Calculated properties

Calculations on $\mathrm{K_{Pt}}$ in PtAl$_2$ (platinum dialuminide) (#225) with r2SCAN yield a K Bader charge of 0.64 e, a local magnetic moment on K of 0 Bohr magnetons, a relaxation volume ΔV$_{rel}$ of 33.6 Å³ and a closest K-Al contact of 3.18 Å.
Calculations on potassium diffusion by exchange with a vacancy in TiC (titanium carbide) (#225) (occupying the Ti lattice site, associated with a missing Ti atom) with r2SCAN yield a potassium Bader net charge in the minimum-energy state of 0.61 e, a m_K, lowest-energy state of 0 Bohr magnetons, a relaxation volume in the lowest-energy state of 8.7 Å³, a d$_{min}$(K-C) in the lowest-energy configuration of 2.46 Å and a d$_{min}$(K-Ti) in the lowest-energy configuration of 2.91 Å.
Calculations on K migration by the vacancy mechanism in WSi2 (I4/mmm) (on Si's site, paired with a vacancy of Si) with r2SCAN yield a Bader atomic charge of potassium in the transition-state configuration of 0.43 e, a magnetic moment of K at the transition state of 0 Bohr magnetons, a transition-state relaxation volume of 11.3 Å³, a shortest K–W separation in the transition-state geometry of 2.45 Å and a shortest K–Si separation in the transition-state geometry of 2.66 Å.
With r2SCAN, we obtain for $\mathrm{K_{Ni}}$ in NiSi$_2$ (nickel disilicide) (#225) a K Bader charge of 0.62 e, a local magnetic moment on K of 0 Bohr magnetons, a relaxation volume ΔV$_{rel}$ of 23.5 Å³, a closest K-Ni contact of 2.80 Å and a closest K-Si contact of 2.85 Å.